DFT results

diamond cubic silicon (Fd3̄m), Rh_Si, charge 0, spin 1/2, about C3v symmetry, nucleus: Si with 4 Si at 2.35 to 2.36 Å, 5.88 Å from the atom with the most spin, mean of 3 alike / r2SCAN on HSE06 geometries (remark: sensitive to the k-mesh; the isotropic part lacks core polarization) / ²⁹Si isotropic hyperfine coupling constant -8.58 MHz / ²⁹Si anisotropic hyperfine parameter b (with A∥ = a + 2b) -1.36 MHz